Simulation summary

| formula | space group | system | method | result |
|---|---|---|---|---|
| O3-sodium titanium disulfide | - | neutral titanium-site vacancy (V_{Ti}), 28 atoms/cell | r²SCAN | D(E) averaged from about 0.4 eV below to about 0.4 eV above E_F 0.381 states/eV per atom |
| VLaOSe2 | C2/m | - | HSE06 | D(E) averaged from about 0.4 eV below to about 0.4 eV above E_F 0.025 states/eV per atom; spin polarisation of the electronic states near the Fermi level 89.66 %; largest single-site spin moment (m_max) 1.935 μB |
| BiAg3Se4 | Pmn2_1 | - | BEEF-vdW | D(E) averaged from about 0.4 eV below to about 0.4 eV above E_F 0.563 states/eV per atom |
| Ni2Cu2Ca3As4 | P-3m1 | neutral copper-site vacancy (V_{Cu}), 33 atoms/cell | OFR2 | D(E) averaged from about 0.4 eV below to about 0.4 eV above E_F 0.430 states/eV per atom |